Simulation summary

Calculations on Ga2Sn2Bi (space group I4/mmm) with r²SCAN+rVV10 (remark: doubtful: it includes the strain energy of another functional's geometry) yield a formation enthalpy of 0.16 eV per atom. Calculations on the (001) surface of BaIr4Ge6 (space group I-42m) (13.4 Å film) with HSE12 (remark: doubtful: it includes the strain energy of another functional's geometry) yield a surface energy σ of 1.15 J/m2. With HSE, we obtain for the (110) surface of Y2RuNi (space group P4/mmm, no. 123) (7.1 Å thin film) an electronic DOS in a window of about ±0.2 eV centered on the Fermi energy of 0.634 states/eV per atom. With r²SCAN+D4, we obtain for a neutral Se vacancy (site 1 of 5) in In5Ga3Te3Se5 (space group P1) (32-atom cell, from the pure elements) a formation energy of 2.65 eV. With SG4, we obtain for a Zn dopant on a Co site (5-fold site) in YCo2Ge2 (space group Cmme, no. 67) (1 of 12 replaced) an electronic DOS in a window of about ±0.4 eV centered on the Fermi energy of 0.688 states/eV per atom. Calculations on the (010) surface of ZnWO4 (space group P21/c) (7.0 Å film) with HSE yield a surface energy σ of 0.40 J/m2. With HSE, we obtain for Mo2C (space group I4/mcm) a calculated band gap of 0.00 eV. Experimentally, Mo2C (phase not stated) has a band gap of 0 eV (a metal, no gap). Calculations on the (10-10) surface of Sr2MgS3 (space group P-3m1) (10.5 Å film) with HSE yield a calculated band gap of 2.39 eV. Calculations on HfTe (space group P4/nmm, no. 129) with r²SCAN+D3(BJ) yield a V/N of 24.6 Å3/atom. With HSE, we obtain for Pd3Cu2 (space group C2/m, no. 12) a calculated band gap of 0.00 eV. With r²SCAN, we obtain for a Sc dopant on a vanadium site in wolframite-type indium vanadate (space group P2/c, no. 13) (1 of 4 replaced) a total spin moment ms of the cell of 2 Bohr magnetons and a maximum site-projected spin moment of 0.580 Bohr magnetons. Calculations on a neutral vacant C site in Ta4CN (space group C2/m, no. 12) (36-atom host supercell) with r²SCAN yield a mean radial shift ⟨Δr⟩ of the defect's first neighbours (negative if inward) of 0.011 angstrom and a maximum host-atom displacement of 0.035 angstrom. With EAM (force field), we obtain for NiAl5 (space group P4/mmm) a single-crystal elastic constant C44 of 49.99 GPa, an isotropic Poisson ratio (VRH) of 0.340, a polycrystalline longitudinal sound velocity of 6.269 km/s, a polycrystalline shear wave velocity of 3.089 km/s and a Debye temperature from elastic wave velocities of 421.6 K. With HSE, we obtain for the (110) surface of ordered Ba0.5Sr0.25Ca0.25 (space group P4mm, no. 99) (13.5 Å thin film) a calculated band gap of 0.00 eV. With r²SCAN, we obtain for neutral antisite Pt on the Cu sublattice (next to 9 Cu and 4 Pt) in PtAgCu3 (space group I4mm, no. 107) (25-atom host supercell) a mean radial shift ⟨Δr⟩ of the defect's first neighbours (negative if inward) of 0.035 angstrom and a maximum host-atom displacement of 0.111 angstrom. Calculations on a Te dopant on a S site (next to 2 Sn and 1 Ti) in a sheet of TiSn3S2Se6 (doped with 25% tellurium) with r²SCAN (remark: doubtful) yield a conduction band minimum below the vacuum level of 5.73 eV. With r²SCAN+D3(BJ), we obtain for Bi substituting for Se (site 4 of 6) in Hf3TiS2Se6 (space group P3m1) (1 in 18) an a-axis lattice constant of 3.666 angstrom, a c lattice constant of 24.55 angstrom, a ⟨dNN⟩ (dopant site, 3-fold coordination) of 2.998 angstrom and a change in average atomic volume of 0.460 %. Calculations on the (010) surface of Y6PtZn5 (space group Cmmm, no. 65) (22.3 Å thin film) with r²SCAN yield a mean nearest-neighbour (NN) spacing of 2.994 angstrom, a slab thickness d between the centres of the outermost atoms of 20.09 angstrom and a shortest interatomic distance of 2.882 angstrom. With HSE, we obtain for the (10-10) surface of Ru5Ni (space group R32) (8.0 Å film) an electronic DOS in a window of about ±0.2 eV centered on the Fermi energy of 0.899 states/eV per atom. With HSE, we obtain for a film, in (10-10) orientation, of AgTl2VCl6 (film thickness ~12 Å, plane indexed on the ordered lattice, Br replacing the outermost Cl atoms) (remark: doubtful) a calculated band gap of 2.38 eV. Calculations on the (100) surface of LaIrSn3 (space group I4mm, no. 107) (7.1 Å thin film) with HSE12s (remark: doubtful: it includes the strain energy of another functional's geometry) yield a surface energy σ of 0.89 J/m2. With LDA, we obtain for ordered Ca2AsBr0.25Cl0.25I0.5 (space group P2/m, no. 10) (remark: doubtful: it includes the strain energy of another functional's geometry) a formation energy referenced to the R-3m phases of Ca4As2BrI and Ca4As2ClI of 1.502 meV/atom. Calculations on a neutral Zr-on-Y antisite in Y4ZrN5 (space group I4/m) (30-atom cell, from the pure elements) with r²SCAN yield a formation energy of 0.24 eV. Calculations on Ca2MgS3 (space group Immm, no. 71) with r²SCAN (remark: doubtful) yield an average electron effective mass of 0.44 m_0.